{"formula": "Ru(0001) with a quarter monolayer of atomic oxygen adsorbed at hcp hollows in a (2×2) arrangement", "case": "C atom (in C2H5; bonded to 2 H and C, and to 2 Ru of the surface) of reacted RuCpEt(CO)2 (split into C7H5O2Ru (on Ru) and C2H5 (on Ru)), θ = 0.99 nm⁻²", "xc": "r2SCAN ΔSCF on r2SCAN+rVV10 geometries", "remark": "its lab check passed, but had no case like this; other products may be lower", "core-level C 1s binding energy (from the Fermi level, calibrated to one measured line) [eV]": 283.68}
{"formula": "amorphous SiO2 with a surface Si-CH3 density of 4.1 nm⁻²", "case": "C atom (in a molecule with no bond to the surface; bonded to 3 F and C; one of 2 alike) of intact adsorbed hexafluoroacetylacetone (enol), θ = 0.69 nm⁻²", "xc": "PBEsol ΔSCF on r2SCAN+rVV10 geometries", "remark": "its lab check passed, but had no case like this; one small patch, and a learned potential made the glass; at best metastable, as a reacted form is lower", "core-level C 1s binding energy (from the vacuum level of the adsorbate-free surface, calibrated to one measured line) [eV]": 297.33}
{"formula": "bare monoclinic HfO2(-111)", "case": "C atom (bonded to 3 F and C; one of 2 alike) of intact adsorbed hexafluoroacetylacetone (enol), coverage 0.76 per nm²", "xc": "r2SCAN ΔSCF on r2SCAN+rVV10 geometries", "remark": "its lab check passed, but had no case like this; at best metastable, as a reacted form is lower", "core-level C 1s binding energy (from the vacuum level of the adsorbate-free surface, calibrated to one measured line) [eV]": 297.61}
{"formula": "Si(100)-(2×1):H with H–Si–Si–H dimers", "case": "C atom (in C6H18N3Ti; bonded to 3 H and N; one of 6 alike) of the adsorbed product of the step Si-H* + Ti(NMe2)4 → Si-Ti(NMe2)3* + HNMe2, θ = 0.85 nm⁻²", "xc": "HSE06 ΔSCF on r2SCAN+rVV10 geometries", "remark": "its lab check passed, but had no case like this; the product may have lower forms", "core-level C 1s binding energy (from the vacuum level of the adsorbate-free surface, calibrated to one measured line) [eV]": 290.93}
{"formula": "OH-terminated amorphous Al2O3 (7.2 OH nm⁻²)", "case": "C atom (bonded to H and 2 C; one of 5 alike) of intact adsorbed benzaldehyde, θ = 0.90 nm⁻²", "xc": "HSE06 ΔSCF on r2SCAN+rVV10 geometries", "remark": "its lab check passed, but had no case like this; one small patch, and a learned potential made the glass; the surface is metastable, as it has a lower form; less sure, as electrons probably drifted into a level that the hole pulls down", "core-level C 1s binding energy (from the vacuum level of the adsorbate-free surface, calibrated to one measured line) [eV]": 290.77}
{"formula": "(111) surface of iridium with 25% of its fcc hollows occupied by oxygen in a 2×2 superstructure", "case": "C atom (bonded to 3 H and C) of intact adsorbed EtOH, θ = 0.98 nm⁻²", "xc": "RPBE ΔSCF on r2SCAN+rVV10 geometries", "core-level C 1s binding energy (from the Fermi level, calibrated to one measured line) [eV]": 284.50}
{"formula": "bare Mo(110)", "case": "C atom (in C4F4; bonded to F and 2 C, and to Mo of the surface) of reacted hexafluorobutadiene (split into C4F4 (on Mo) and 2 × F (on Mo)), coverage 0.89 per nm²", "xc": "r2SCAN ΔSCF on r2SCAN+rVV10 geometries", "remark": "its lab check passed, but had no case like this; other products may be lower", "core-level C 1s binding energy (from the Fermi level, calibrated to one measured line) [eV]": 286.23}